Q: What does RPBE//r2SCAN+rVV10 give for the etch step (*Si)GeF3 + H2O(g) → *SiH + GeF3(OH)(g) (H2O breaking the last Ge-Si back bond) on H-terminated Si(111) (one H per surface Si atom) (1.15 nm² supercell) (remark: not checked against measurements)?
A: The energy of adsorption before reaction (negative = favourable) is 0.11 eV, the ΔE<sub>rxn</sub> with reactants and products at infinite separation is 0.32 eV, the reaction energy from separated reactants to adsorbed products is 0.41 eV and the E<sub>des</sub> of the gaseous product is -0.09 eV.